| Formula | Symmetry | Case | Theory | Remark | Computed energy band gap [eV] |
|---|---|---|---|---|---|
| SiS2 | Fd-3m | - | HSEsol | - | 0.00 |
| LiCoCl$_{3}$ | Cmc2$_{1}$, orthorhombic | treated as non-magnetic | DFT (LDA) | - | 0.00 |
| MgPbSn2Te4 | Imma | Imma order with 62% unlike pairs | hybrid DFT (HSE06) | - | 0.00 |
| GeIF$_{3}$ | Cmc2$_{1}$, orthorhombic | at p = 3 GPa | TASK | - | 4.22 |
| PdRu$_{8}$ | I4/mmm, tetragonal | - | WC | - | 0.00 |
| Sn$_{3}$S$_{4}$Se$_{2}$ | - | 2D sheet, in-plane ε$_{xx}$ = ε$_{yy}$ = +1.5% | HSE06@PBE | - | 1.76 |
| La$_{2}$Lu$_{2}$Ge$_{2}$O | I4/mmm, tetragonal | - | hybrid DFT (HSE06) | - | 0.00 |
| CsK$_{2}$TlCl$_{4}$ | P2/m, monoclinic | - | PBEsol0 | - | 5.58 |
| C$_{10}$H$_{8}$Br$_{2}$F$_{2}$Sb$_{2}$Pt | P$\bar{1}$, triclinic | biaxial ε$_{∥}$ = +2%, (100) plane | rVV10 | doubtful: the gap is so narrow that the bands may be crossed or inverted | 0.12 |
| C6H2F4 | P21/c | at 8 GPa | DD-RSH-CAM | - | 6.41 |
| Sr$_{3}$Al | P4/mmm, tetragonal | - | DFT-PBEsol | - | 0.00 |
| ordered CdS$_{0.8}$Se$_{0.2}$ | I4/m, tetragonal | ε_[001] = -2%, uniaxial | hybrid DFT (HSE06) | - | 0.90 |